Compound	Space group	Theory	Bulk modulus [GPa]	experiment
Ir1 Si1 V6	Pm-3	r²SCAN	230	-
Ca2 Mg1 Sr2	I4/mmm	r²SCAN+rVV10	17	-
Cd15Be8AuO24	P1	r²SCAN	127	-
Ga4 Mg2 Y1	C2/c	r²SCAN	65	-
stannite-type Cu2CdSnTe4	-	r²SCAN+rVV10	52	-
Cu1 Pd2 Sn1	Pmma	r²SCAN	154	-
Ag1 Ca1 Ge1	C2/m	r²SCAN	62	-
β-strontium carbodiimide	R-3m	r²SCAN	62	-
Mg2 Sc2 Y1	I4/mmm	PBEsol	48	-
L-antimony(III) oxide fluoride	-	r²SCAN	26	-
Cl6 Rh2 Se9	I4_1/a	r²SCAN+rVV10	18	-
Ni1 Rh1 Sb6	C2/m	PBEsol	91	-
Cu2ZrTe3	C2/m	r²SCAN+rVV10	48	-
ZnMnCl4	Cmcm	r²SCAN+U+rVV10	31	-
Ba2ZnMoO6	Fm-3m	r²SCAN+rVV10	147	-
Cs2K5Au3	Cmc21	r²SCAN	8	-
Ag2 Ba1 Ca1	Pmma	r²SCAN	28	-
Ag4 Li9	Fmm2	r²SCAN	31	-
gamma-tin(IV) nitride	-	r²SCAN+rVV10	192	bulk modulus = 149 GPa (γ, spinel, equation of state)
Ag1 Ba3 Sn3	Imm2	r²SCAN+rVV10	34	-
Ca4 N4 Os1	P-1	r²SCAN	99	-
Ge3 Sc5	P6_3/mcm	PBEsol	91	-
metanatrolite (Na2Al2Si3O10)	C2	r²SCAN	44	-
Sc2Al3	Fdd2	r²SCAN	83	-
Ge2 S1 Te1	P2_1/m	r²SCAN+rVV10	29	-
Pt1 Sc1 Zr1	Pnma	r²SCAN	114	-
Ca1 O12 Sr3 Ti4	Pm	r²SCAN	152	-
Ni3 Rh2	R-3m	r²SCAN	232	-
B2 Co2 Pu1	I4/mmm	PBEsol	143	-
F4 S2 Sm2 Sr1	I4/mmm	r²SCAN+rVV10	105	-
Ge1 O6 Sn2	P4_2/mnm	r²SCAN+rVV10	226	-
Ca1 Ga2 Pt4	I4/mmm	r²SCAN	159	-